{"formula": "amorphous InGaZnO4 of low density (5.24 g/cm³)", "case": "In atom (bonded to 5 O; to 6 O without the defect; 2.65 Å from the defect) at an O vacancy (charge +2; the missing O was bonded to 3 In and 1 Zn; nearest metals In at 2.4 Å, In at 2.6 Å, Zn at 2.8 Å, In at 3.2 Å and Zn at 3.3 Å)", "xc": "r2SCAN", "remark": "not checked against measurements; a learned potential made the glass; includes a lasting rearrangement of the glass; without the cell's charged background, about 0.2 eV higher per unit of positive charge; with the core hole its sign may differ", "initial-state In 1s binding-energy shift (relative to its element's mean in the defect-free film) [eV]": -0.64, "initial-state In 1s binding-energy shift (relative to the same atom without the defect) [eV]": -0.18}